amorphous Ga-Zn oxide (Ga:Zn = 1:5), Ga atom (with a share of the trapped electrons; neighbours O at 1.91, 1.97 and 1.97 Å; nearest metal Zn at 2.44 Å; 1.59 Å from the defect) at an O vacancy (charge 0; the missing O was bonded to 1 Ga and 3 Zn; nearest metals Ga at 1.6 Å, Zn at 1.7 Å, Zn at 2.6 Å, Zn at 2.8 Å and Ga at 3.2 Å) by r²SCAN ΔSCF (remark: not checked against measurements; a learned potential made the glass) => Ga 2p XPS binding energy shift vs. the mean over Ga atoms in the defect-free film -0.34 eV
Ga-Zn-O in the amorphous phase (Ga:Zn at. ratio 2:1), Ga atom (neighbours O at 1.89, 1.91, 1.92, 1.99 and 2.10 Å; nearest metal Zn at 2.73 Å; 3.94 Å from the defect) at an O vacancy (charge +2; the missing O was bonded to 2 Ga and 1 Zn; nearest metals Ga at 1.9 Å, Ga at 2.0 Å, Zn at 2.0 Å, Zn at 3.2 Å and Ga at 3.3 Å) by HSE06 ΔSCF on r²SCAN geometries (remark: not checked against measurements; a learned potential made the glass; includes a lasting rearrangement of the glass; without the cell's charged background, about 0.2 eV higher per unit of positive charge) => Ga 2p XPS binding energy shift vs. the mean over Ga atoms in the defect-free film 0.19 eV
SiO₂ on polar-face GaN, Ga atom (bonded to 3 N at 1.96 to 2.00 Å; 0.0 Å from the defect's centre; 0.7 Å into the GaN from the interface at the Ga face (0001) of GaN) at a Ga dangling bond (backed by three N) (charge 0; spin moment 1 μB; 0.7 Å into the GaN from the interface at the Ga face (0001) of GaN) in a stack by PBEsol ΔSCF on HSE06 geometries (remark: atoms' shifts narrowly missed their lab check; one small model of the interface; the mean of any spin-split line) => E_B(Ga 2p, with defect) − E_B(Ga 2p, same atom without defect) 0.12 eV
amorphous Ga-Zn oxide (Ga:Zn = 1:2), Ga atom (neighbours O at 1.80, 1.84, 1.88 and 1.90 Å; nearest metal Zn at 3.11 Å), defect-free, quenched sample 5 by r²SCAN ΔSCF (remark: not checked against measurements; a learned potential made the glass) => Ga 2p XPS binding energy shift vs. the mean over Ga atoms in the defect-free film -0.21 eV
zinc-blende GaP [F-43m], V_P–Cd_Ga center, charge -2, atom: Ga with 3 P at 2.41 to 2.51 Å and 1 Cd at 2.74 Å, 2.1 Å from the defect by PBEsol ΔSCF on r²SCAN geometries (remark: such values missed their lab check, which had only other elements; one k-point can split like atoms by about 0.3 eV) => Ga 2p binding energy shift with respect to the pristine bulk -1.19 eV
amorphous Ga₂O₃ (a-Ga₂O₃), Ga atom (neighbours O at 1.82, 1.83 and 1.94 Å; H at 1.55 Å; nearest metal Ga at 2.84 Å; 1.55 Å from the defect) at an O vacancy holding two H (charge 0; as two H on metals; the missing O was bonded to 3 Ga; nearest metals Ga at 1.7 Å, Ga at 2.1 Å, Ga at 2.9 Å, Ga at 3.2 Å and Ga at 3.5 Å) by HSE06 ΔSCF on r²SCAN geometries (remark: not checked against measurements; a learned potential made the glass) => Ga 2p XPS binding energy shift vs. the mean over Ga atoms in the defect-free film -0.85 eV
amorphous indium gallium zinc oxide with an atomic ratio of In:Ga:Zn = 1:1:2, Ga atom (neighbours O at 1.86, 1.86, 1.86 and 1.97 Å; nearest metal Ga at 2.83 Å; 3.33 Å from the defect) at an O vacancy (charge +2; the missing O was bonded to 1 Ga and 3 Zn; nearest metals Zn at 1.7 Å, Zn at 2.4 Å, Ga at 2.4 Å, Zn at 3.0 Å and Ga at 3.3 Å) by LAK ΔSCF on r²SCAN geometries (remark: not checked against measurements; a learned potential made the glass; includes a lasting rearrangement of the glass; without the cell's charged background, about 0.2 eV higher per unit of positive charge) => Ga 2p XPS binding energy shift vs. the mean over Ga atoms in the defect-free film 0.47 eV
amorphous indium gallium zinc oxide with an atomic ratio of In:Ga:Zn = 3:2:1, Ga atom (neighbours O at 1.87, 1.88, 1.90, 1.91 and 2.15 Å; nearest metal Zn at 3.02 Å), sample 6, generated by quenching, no defect introduced by HSE06 ΔSCF on r²SCAN geometries (remark: not checked against measurements; a learned potential made the glass) => Ga 2p XPS binding energy shift vs. the mean over Ga atoms in the defect-free film -0.12 eV
In-Ga-O in the amorphous phase (In:Ga at. ratio 1:2), Ga atom (neighbours O at 1.85, 1.87, 1.87 and 1.90 Å; nearest metal Ga at 3.09 Å; 2.34 Å from the defect) at an O vacancy (charge +2; the missing O was bonded to 1 In and 2 Ga; nearest metals Ga at 2.0 Å, Ga at 2.3 Å, In at 2.5 Å, Ga at 2.9 Å and Ga at 3.1 Å) by HSE06 ΔSCF on r²SCAN geometries (remark: not checked against measurements; a learned potential made the glass; without the cell's charged background, about 0.2 eV higher per unit of positive charge) => Ga 2p XPS binding energy shift vs. the mean over Ga atoms in the defect-free film 0.58 eV
amorphous In-Ga oxide (In:Ga = 1:5), Ga atom (with a share of the trapped electrons; neighbours O at 1.89, 1.89 and 1.93 Å; H at 2.02 Å; nearest metal In at 2.70 Å; 1.59 Å from the defect) at an O vacancy holding one H (charge -1; as H on metal; the missing O was bonded to 1 In and 2 Ga; nearest metals Ga at 1.6 Å, Ga at 2.0 Å, In at 2.2 Å, Ga at 3.3 Å and Ga at 3.3 Å) by LAK ΔSCF on r²SCAN geometries (remark: not checked against measurements; a learned potential made the glass; metals trap two of the electrons, and in HSE06 such forms are almost never as stable as charge +1; without the cell's charged background, about 0.2 eV higher per unit of positive charge) => Ga 2p XPS binding energy shift vs. the mean over Ga atoms in the defect-free film -0.33 eV
zinc-blende GaAs [F-43m], Si_Ga–C_As center, charge 0, atom: Ga with 1 C at 2.10 Å and 3 As at 2.50 to 2.53 Å, 2.1 Å from the defect by PBEsol ΔSCF on r²SCAN geometries (remark: such values missed their lab check, which had only other elements; one k-point can split like atoms by about 0.3 eV) => Ga 2p binding energy shift with respect to the pristine bulk 0.02 eV
In-Ga-O in the amorphous phase (In:Ga at. ratio 2:1), Ga atom (with a share of the trapped electrons; neighbours O at 1.91, 1.94 and 1.95 Å; nearest metal In at 2.72 Å; 3.99 Å from the defect) at an O vacancy holding one H (charge -1; as H on metal; the missing O was bonded to 2 In and 1 Ga; nearest metals Ga at 1.9 Å, In at 2.1 Å, In at 2.3 Å, In at 3.2 Å and Ga at 3.3 Å) by HSE06 ΔSCF on r²SCAN geometries (remark: not checked against measurements; a learned potential made the glass; metals trap two of the electrons, and in HSE06 such forms are almost never as stable as charge +1; without the cell's charged background, about 0.2 eV higher per unit of positive charge) => Ga 2p XPS binding energy shift vs. the mean over Ga atoms in the defect-free film -0.38 eV
In-Ga-O in the amorphous phase (In:Ga at. ratio 1:1), Ga atom (neighbours O at 1.86, 1.94, 1.94, 1.97 and 1.99 Å; nearest metal Ga at 2.97 Å), sample 6, generated by quenching, no defect introduced by LAK ΔSCF on r²SCAN geometries (remark: not checked against measurements; a learned potential made the glass) => Ga 2p XPS binding energy shift vs. the mean over Ga atoms in the defect-free film 0.13 eV
amorphous In-Ga-Zn oxide (In:Ga:Zn = 2:3:1), Ga atom (with a share of the trapped electrons; neighbours O at 1.88, 1.90 and 2.01 Å; nearest metal Ga at 2.64 Å; 1.57 Å from the defect) at an O vacancy (charge 0; the missing O was bonded to 1 In and 2 Ga; nearest metals Ga at 1.6 Å, Ga at 1.6 Å, In at 2.3 Å, Ga at 3.5 Å and Ga at 3.8 Å) by r²SCAN ΔSCF (remark: not checked against measurements; a learned potential made the glass) => Ga 2p XPS binding energy shift vs. the mean over Ga atoms in the defect-free film 0.10 eV